Simulation summary

r2SCAN+rVV10 with HSE06 band edges gives cubic BaTe (100) on top of hexagonal Sc2O2S (0001) a valence offset (film less substrate) of 1.12 eV and a conduction offset (film less substrate) of -0.0838 eV.

r2SCAN+rVV10 with HSE06 band edges predicts that Pnma GeSe(100) on P21/c Ba2Bi2O5(100) has a valence offset (film less substrate) of 2.00 eV and a conduction offset (film less substrate) of 0.606 eV.